crystal, symmetry, system, functional, Bader charge of the In atom (defect charge +1) [e]
monoclinic zirconia, No. 14, indium incorporated on the zirconium sublattice (InZr), DFT-r2SCAN, 2.03